Compound  Case  Method  Remark  Vibrational frequency in the harmonic approximation [cm⁻¹]
SiO₂(101) (α-cristobalite, 4.9 single silanols/nm²)  band of the In-O stretch of O bonded to Hf and In (one mode per cell) at the reacting site after the step Hf-O-H* + InMe3 → Hf-O-InMe2* + CH4 (earlier: HfCl4 binds at O-H and loses Cl as HCl, then H2O replaces the grafted group's Cl with OH, releasing HCl (three times)), 1.6 nm² surface cell  DFT (PBEsol)  such values missed their lab check in r2SCAN+rVV10; noisy force constants; the product may have lower forms; less sure, as it couples to atoms that were held  441